DFT results

1. gas-phase DEA reaction La(SiH3)Cl2 + e⁻ → La(SiH3)Cl + Cl⁻: PBE0-D3(BJ)//ωB97X-D3(BJ) (remark: not checked against measurements) 0 K thermochemical threshold energy 1.72 eV
2. reaction Ru(C4H6)(CO)(g) + e⁻ → Ru(C4H6)⁻(g) + CO⁺(g) + e⁻, ligand: butadiene: PBE0-D3(BJ)//ωB97X-D3(BJ) (remark: not checked against measurements) 0 K thermochemical threshold energy 16.03 eV